Simulation summary

Crystal & Symmetry & Functional & Remark & Potential of zero charge (RPBE) [V] & Areal double-layer capacitance Cdl from DFT-RPBE [μF/cm²] \\
\hline
CuTe & P-3m1 & RPBE & on (0001) & 0.15 & 13.2 \\
CsPt2Zn3 & Cmcm & RPBE & on (100) & -2.08 & 13.8 \\
Pd16S7 & I-43m & RPBE & on (111) & 0.24 & 14.8 \\
ZnIn3S4 & P3m1 & RPBE & on (0001) & 0.52 & 8.1 \\
TlBi2Te4 & R-3m & RPBE & on (0001) & 0.40 & 13.9 \\
MnCo & P4/mmm & RPBE & on (001) & -1.34 & 19.3 \\
PdPbSi & P2_13 & RPBE & on (110) & -0.87 & 16.9 \\
Co8Ge & C2/m & RPBE & on (001) & -0.45 & 18.6 \\
PdBiSb & P2_13 & RPBE & on (100) & -0.86 & 15.5 \\
Au6AlSe2 & P2_1/m & RPBE & on (001) & 1.11 & 14.4 \\
PtTe2 & P-3m1 & RPBE & on (0001) & -0.50 & 15.1 \\
Sn2AsTe & R3m & RPBE & on (0001) & 0.05 & 14.4 \\
KNi10Ge5 & P4/m & RPBE & on (001) & -2.56 & 13.8 \\
CsPt2Ge2 & Fmmm & RPBE & on (001) & -2.50 & 11.1 \\
InSb & R-3m & RPBE & on (11−20) & -0.60 & 12.8 \\
Pd2Cd3 & P2/m & RPBE & on (100) & -0.91 & 19.5 \\